First-principles data

tetragonal Nb2Au intermetallic (I4/mcm)
functional: DFT-r2SCAN
lattice parameter a: 6.492 Å
lattice parameter c: 5.222 Å
ρ: 11.55 g/cm³
average nearest-neighbour interatomic distance: 2.649 Å
average distance from Nb to its 5 nearest neighbors: 2.782 Å

rhombohedral scandium aluminum nitride Sc6AlN7 (R-3m), C replacing N (site 1 of 4), dopant: C, 4.76%
functional: DFT-r2SCAN
lattice parameter a: 3.147 Å
lattice parameter c: 53.84 Å
average of the 6 shortest interatomic distances from the doping site: 2.258 Å
change in average atomic volume: 0.597 %

monoclinic vanadium tungsten germanide VWGe4 (C2/m)
functional: DFT-r2SCAN
lattice parameter a: 8.814 Å
lattice constant b: 3.295 Å
lattice parameter c: 6.574 Å
ρ: 9.846 g/cm³
average nearest-neighbour interatomic distance: 2.653 Å
conventional unit cell angle β: 111.9 °

orthorhombic potassium barium bismuth oxide KBa4Bi3O (Fmmm), Y replacing Ba, 1 in every 16 substituted
functional: DFT-PBEsol
lattice parameter a: 12.54 Å
lattice constant b: 12.68 Å
lattice parameter c: 16.29 Å
d_avg (doped site to nearest atom): 2.072 Å
change in average atomic volume: -2.048 %